DFT results

Calculations on the etch step I(g) → I (on its neighbour Ge), with the surface's Ge-Ge (the named bond) parted, which frees GeI3 (the first reaction of I• near the Ge-Ge back bond of (*Ge)GeI3) on Ge(111) whose top-layer Ge atoms each carry one H (1.25 nm² supercell) with r²SCAN+rVV10 yield a r(Ge-I) at the TS, bond formed of 3.39 Å and a lower limit of the imaginary vibrational frequency at the transition state of 39 cm-1.